{"formula": "amorphous InGaZnO4 of low density (5.53 g/cm³)", "case": "In atom (with a share of the trapped electrons; neighbours O at 2.06 and 2.14 Å; nearest metal Zn at 2.56 Å; 2.48 Å from the defect) at an O vacancy holding one H (charge -1; as H on metal; the missing O was bonded to 2 In and 1 Ga; nearest metals Ga at 2.0 Å, In at 2.6 Å, In at 2.9 Å, Ga at 2.9 Å and Zn at 3.3 Å)", "xc": "r2SCAN meta-GGA", "remark": "a learned potential made the glass; metals trap two of the electrons, and in HSE06 such forms are almost never as stable as charge +1", "gain of s electrons in the atom's sphere (relative to the same atom without the defect)": 0.29}